DFT results

DFT (r2SCAN) run on zinc-blende Si0.5Ge0.5 (F-43m, cubic), +2% biaxial strain in the (110) plane, other dimensions held finished: ⟨dNN⟩ = 2.424 Å, smallest first-neighbour distance of germanium = 2.424 Å, longest Ge bond length in the first coordination shell = 2.442 Å
DFT-PBEsol run on ZnS (P63mc), +1% uniaxial strain along [1-100] finished: calculated minimum vertical band gap = 2.051 eV; vs observed: unstrained ZnS (cubic, F-43m): band gap = 3.68 eV (298 K)